Relaxed structures from a DFT study of these cases:
- interstitial C in Os (P63/mmc)
- a neutral Os vacancy in Os (P63/mmc)
- C trapped at a vacancy in Os (P63/mmc)
- C migration by the interstitial mechanism in Os (P63/mmc)

They can include metastable forms, forms that only their symmetry keeps from distorting, and reference structures, such as a clean host or a free molecule. Many lattices were held, and may come from another functional. Learned potentials proposed many of the starting structures, and made any amorphous part.

A supercell (1 C and 96 Os atoms), relaxed in r2SCAN:
97
Lattice="10.96 0 0 -5.48 9.4916 0 0 0 12.9651" pbc="T T T"
Os -0.032 1.6 1.057
Os 5.511 1.6 1.057
Os 8.22 1.579 1.081
Os 2.74 1.7 1.05
Os -1.368 3.957 1.081
Os 1.378 3.953 1.079
Os 4.102 3.953 1.079
Os 6.847 3.957 1.081
Os -2.74 6.292 1.057
Os 0.002 6.336 1.079
Os 2.74 6.328 1.075
Os 5.478 6.336 1.079
Os -4.213 8.642 1.051
Os -1.268 8.642 1.051
Os 1.364 8.695 1.079
Os 4.116 8.695 1.079
C 2.74 0 2.159
Os 6.844 0.797 3.244
Os 9.596 0.797 3.244
Os -0.002 3.156 3.244
Os 5.482 3.156 3.244
Os 8.22 3.164 3.247
Os -1.378 5.539 3.244
Os 1.367 5.535 3.241
Os 4.112 5.535 3.241
Os 6.858 5.539 3.244
Os 2.74 7.913 3.241
Os 1.269 0.85 3.272
Os 4.211 0.85 3.272
Os 2.74 3.2 3.265
Os -2.74 7.793 3.272
Os 0.031 7.892 3.265
Os 5.449 7.892 3.265
Os -0.011 1.588 5.428
Os 2.74 1.585 5.411
Os 5.49 1.588 5.428
Os 8.22 1.579 5.404
Os -1.367 3.957 5.404
Os 1.367 3.961 5.409
Os 4.112 3.961 5.409
Os 6.847 3.957 5.404
Os -2.74 6.316 5.428
Os 0.004 6.323 5.409
Os 2.74 6.328 5.398
Os 5.476 6.323 5.409
Os -4.112 8.7 5.411
Os -1.368 8.7 5.411
Os 1.376 8.7 5.409
Os 4.104 8.7 5.409
Os 1.369 0.792 7.563
Os 4.111 0.792 7.563
Os 6.851 0.793 7.568
Os 9.588 0.793 7.568
Os -0.002 3.164 7.568
Os 2.74 3.166 7.56
Os 5.482 3.164 7.568
Os 8.22 3.164 7.561
Os -1.371 5.535 7.568
Os 1.373 5.539 7.563
Os 4.106 5.539 7.563
Os 6.851 5.535 7.568
Os -2.74 7.909 7.563
Os 0.001 7.909 7.56
Os 2.74 7.906 7.563
Os 5.479 7.909 7.56
Os -0.001 1.583 9.728
Os 2.74 1.583 9.724
Os 5.481 1.583 9.728
Os 8.22 1.586 9.725
Os -1.374 3.953 9.725
Os 1.37 3.957 9.72
Os 4.109 3.957 9.72
Os 6.853 3.953 9.725
Os -2.74 6.327 9.728
Os 0.002 6.327 9.72
Os 2.74 6.328 9.726
Os 5.478 6.327 9.72
Os -4.111 8.7 9.725
Os -1.369 8.7 9.725
Os 1.371 8.699 9.72
Os 4.108 8.699 9.72
Os 1.368 0.792 11.877
Os 4.112 0.792 11.877
Os 6.856 0.792 11.879
Os 9.584 0.792 11.878
Os -0.004 3.169 11.878
Os 2.74 3.176 11.859
Os 5.484 3.169 11.878
Os 8.22 3.164 11.889
Os -1.368 5.531 11.879
Os 1.367 5.535 11.883
Os 4.113 5.535 11.883
Os 6.848 5.531 11.879
Os -2.74 7.907 11.877
Os 0.011 7.904 11.859
Os 2.74 7.913 11.883
Os 5.469 7.904 11.859

A supercell (1 C and 95 Os atoms), relaxed in r2SCAN:
96
Lattice="10.96 0 0 -5.48 9.4916 0 0 0 12.9651" pbc="T T T"
C 0 0.268 0.213
Os 2.777 1.605 1.095
Os 5.48 1.567 1.079
Os 8.182 1.605 1.095
Os -1.36 3.944 1.083
Os 1.36 3.944 1.083
Os 4.109 3.959 1.081
Os 6.851 3.959 1.081
Os -2.728 6.306 1.082
Os 0 6.33 1.083
Os 2.728 6.306 1.082
Os 5.48 6.312 1.094
Os -4.039 8.686 1.113
Os -1.378 8.697 1.083
Os 1.379 8.697 1.083
Os 4.04 8.687 1.113
Os 4.114 0.789 3.247
Os 6.846 0.789 3.248
Os 0 3.12 3.238
Os 2.731 3.162 3.229
Os 5.48 3.161 3.242
Os 8.228 3.162 3.229
Os -1.368 5.536 3.244
Os 1.368 5.536 3.244
Os 4.11 5.533 3.247
Os 6.85 5.533 3.246
Os 0 7.914 3.245
Os 5.48 7.925 3.247
Os 1.362 0.814 3.259
Os 9.598 0.815 3.258
Os -2.732 7.895 3.253
Os 2.732 7.895 3.253
Os 0 1.581 5.402
Os 2.741 1.579 5.392
Os 5.48 1.584 5.405
Os 8.22 1.579 5.392
Os -1.363 3.955 5.396
Os 1.363 3.955 5.397
Os 4.109 3.954 5.397
Os 6.851 3.954 5.398
Os -2.738 6.323 5.407
Os 0 6.324 5.397
Os 2.738 6.323 5.407
Os 5.48 6.333 5.399
Os -4.107 8.703 5.397
Os -1.371 8.701 5.404
Os 1.371 8.701 5.404
Os 4.107 8.703 5.397
Os 1.374 0.791 7.566
Os 4.112 0.793 7.561
Os 6.848 0.793 7.561
Os 9.586 0.792 7.566
Os 0 3.167 7.559
Os 2.738 3.168 7.553
Os 5.48 3.166 7.566
Os 8.222 3.168 7.553
Os -1.369 5.534 7.565
Os 1.369 5.535 7.565
Os 4.113 5.538 7.562
Os 6.847 5.538 7.562
Os -2.74 7.909 7.562
Os 0 7.91 7.563
Os 2.74 7.91 7.562
Os 5.48 7.915 7.565
Os 0 1.591 9.718
Os 2.751 1.596 9.698
Os 5.48 1.58 9.722
Os 8.209 1.596 9.698
Os -1.372 3.956 9.729
Os 1.371 3.956 9.729
Os 4.104 3.961 9.727
Os 6.856 3.961 9.728
Os -2.739 6.326 9.719
Os 0 6.329 9.726
Os 2.739 6.326 9.718
Os 5.48 6.335 9.715
Os -4.103 8.705 9.723
Os -1.37 8.702 9.722
Os 1.369 8.702 9.722
Os 4.103 8.705 9.723
Os 1.418 0.824 11.877
Os 4.099 0.793 11.879
Os 6.861 0.793 11.879
Os 9.541 0.824 11.877
Os 0 3.169 11.872
Os 2.731 3.157 11.897
Os 5.48 3.163 11.878
Os 8.229 3.158 11.897
Os -1.369 5.535 11.885
Os 1.369 5.535 11.885
Os 4.116 5.543 11.885
Os 6.844 5.544 11.885
Os -2.721 7.892 11.874
Os 0 7.917 11.882
Os 2.721 7.892 11.873
Os 5.48 7.885 11.893
